Compound  Symmetry  System  Theory  Remark  Thermoelectric power (TEP) at 600 K with doping of 1e+18 per cubic centimetre [uV/K]  Thermoelectric power (TEP) at 600 K with doping of 1e+19 per cubic centimetre [uV/K]  Thermoelectric power (TEP) at 600 K with doping of 1e+20 per cubic centimetre [uV/K]  Thermoelectric power (TEP) at 600 K with doping of 1e+21 per cubic centimetre [uV/K]
SrAgScS3 (strontium silver scandium sulfide)  P21/m  hole carriers  r²SCAN + SOC  The undoped crystal's own electrons and holes change the coefficient by 10 μV/K or more up to 10¹⁸ per cm³ at 900 K, and the second set's often at heavier doping and lower temperature too. Those values hang on the gap, and on giving electrons and holes the same relaxation time. r2SCAN usually makes a gap too narrow. HSE06 gives these bands a gap of 1.61 eV  615  418  225  54
AgSnVO5 (silver tin vanadium oxide)  C2/c  conduction electrons  r²SCAN + SOC  -  -619  -421  -229  -75